First-principles data

Task: estimate the HSE06+SOC result for holes in trigonal strontium boroarsenate (#152).
Answer: Seebeck coefficient S at T = 900 K and doping concentration 1e+18 cm⁻³ 744 μV K⁻¹, Seebeck coefficient S at T = 900 K and doping concentration 1e+19 cm⁻³ 545 μV K⁻¹, Seebeck coefficient S at T = 900 K and doping concentration 1e+20 cm⁻³ 346 μV K⁻¹ and Seebeck coefficient S at T = 900 K and doping concentration 1e+21 cm⁻³ 137 μV K⁻¹